## amorphous InGaZnO_x (In/Ga/Zn molar ratio 3/1/2), O atom (bonded to 2 In, 1 Ga and 1 Zn; 4.00 Å from the defect) at interstitial H (charge +1; as a hydroxyl; nearest metals In at 2.6 Å, In at 2.7 Å, In at 2.7 Å, Zn at 2.9 Å and Ga at 3.0 Å)
r2SCAN results
remark: such values missed their lab check; a learned potential made the glass; the structure isn't a minimum in HSE06
¹⁷O quadrupole coupling constant (C_Q): -2.02 MHz
EFG asymmetry parameter η: 0.59

## monoclinic hafnium oxide (space group P21/c), complex formed by interstitial H and a substitutional N impurity at the O site, O site with 4 Hf ligands, mean bond length 2.20 Å, net spin moment 1 μB when the charge is -1 and 0 μB when it is -2, metastable geometry at charge -1
HSE06 + one-dimensional multiphonon theory results
remark: one charge is never the lowest (negative U); the pair isn't bound at some charges; depends on where the coupling is taken; such values missed their lab check badly, and real capture can be far faster
σn (direct multiphonon, 300 K, q = -1): 2.1e-18 cm²
σn (direct multiphonon, 150 K, q = -1): 1.9e-19 cm²
σn (direct multiphonon, 450 K, q = -1): 8e-18 cm²
direct multiphonon rate coefficient for electron capture at T = 300 K into the defect with initial charge q = -1: 1.9e-11 cm³/s
Eσ for electron capture near 300 K, initial charge state q = -1: 0.09 eV

## Al7BN8 (space group Cm), Sb on B's site, an ordered alloy, with the pure elements as reservoirs
r2SCAN with HSE06 band edges results
remark: not converged with the cell's size; not checked against measurements
defect formation energy E^f for a mid-gap Fermi level: 3.46 eV
energetically most favorable charge state, Fermi level halfway between VBM and CBM: 2 e

## amorphous InGaZnO_x (In/Ga/Zn molar ratio 3/2/1), O vacancy (charge +1; the missing O was bonded to 2 In and 2 Ga; nearest metals Ga at 1.8 Å, Ga at 1.9 Å, In at 2.2 Å, In at 2.4 Å and Ga at 3.5 Å)
HSE06 results
remark: not checked against measurements; a learned potential made the glass
energy measured from the midpoint of the two neighbouring charge states' energies (never thermodynamically stable if positive): 0.87 eV

## amorphous InGaZnO_x (In/Ga/Zn molar ratio 2/1/1), H atom (neighbours In at 1.86 Å (which has 4 O), Zn at 1.94 Å (3 O), In at 2.28 Å (5 O); nearest O at 2.55 and 2.58 Å) at an O vacancy holding two H (charge 0; as two H on metals; the missing O was bonded to 3 In and 1 Zn; nearest metals In at 2.0 Å, In at 2.2 Å, In at 2.3 Å, Zn at 3.1 Å and Ga at 3.6 Å)
LAK on r2SCAN geometries results
remark: such values missed their lab check, which had only other elements; a learned potential made the glass
C_Q(²H): 0.053 MHz
EFG asymmetry parameter η: 0.29

## SiMe3Cl adsorbed on hydroxylated hexagonal La2O3(0001), with 10.0 OH per nm², coverage 0.83 per nm², reacted: split into SiC3H9 (on O) and Cl (on La), 1 Si-Cl bond opened
ωB97M-V//r2SCAN+rVV10 results
remark: not checked against measurements; one of several forms of this termination; the surface is metastable, as it has a lower form; other products may be lower
ΔE_ads, reactive, from the gas phase (exothermic < 0): -2.43 eV

## wurtzite zinc oxide (space group P63mc), complex formed by interstitial H and a Zn vacancy defect, charge +1, spin 1, about Cs symmetry, nucleus: O with 4 Zn at 1.95 to 1.99 Å, 3.04 Å from the atom with the most spin, mean of 2 alike
r2SCAN on HSE06 geometries results
nuclear quadrupole coupling constant of ¹⁷O: -0.68 MHz
N↑ − N↓ in the atom's Voronoi cell: 0.046 electrons

## reaction RuCp2(g) + CH3CH2OH(g) → Ru(s) + 2 CpH(g) + CH3CHO(g)
ωB97M(2) with measured sublimation enthalpies results
remark: the same calculation in ωB97M-V missed its lab check
reaction enthalpy ΔH at T = 298 K: 1.61 eV

## α-cristobalite SiO2(101) with 4.9 Q³ silanols/nm², Mo atom (in Cl3HMoS; bonded to 3 Cl and S, and to O of the surface) of the adsorbed product of the step O-MoCl4* + H2S → O-MoCl3(SH)* + HCl (earlier: MoCl5 binds at O-H and loses Cl as HCl), areal coverage of 0.61 per square nanometer
r2SCAN on r2SCAN+rVV10 geometries results
remark: the product may have lower forms
Mo Bader charge (ground state): 2.07 e
m_spin at the Mo site (ground state): 0.83 Bohr magnetons

## the gas-phase dissociation NbOBr⁺ → NbBr⁺ + O
ωB97M-V//ωB97X-D3(BJ) results
remark: not checked against measurements
energy change on dissociation at 0 K: 6.70 eV

## gas-phase reaction Ta(NtBu)(NEtMe)3 → Ta(NtBu)H(NEtMe)2 + MeN=CHMe
PBE0-D3(BJ) results
remark: not checked against measurements
single-step enthalpy barrier at 298 K: 183.4 kJ/mol
single-step entropy of activation, ΔS‡, at 298 K and 1 bar: -10 J/(mol K)

## cubic aluminum antimonide (AlSb) (space group F-43m), interstitial C, atoms exchanged with reservoirs of the pure elements
rev-vdW-DF2 with HSE06 band edges results
remark: a lower state may be missing; not checked against measurements
defect formation energy E^f for a mid-gap Fermi level: 3.89 eV
energetically most favorable charge state, Fermi level halfway between VBM and CBM: -1 e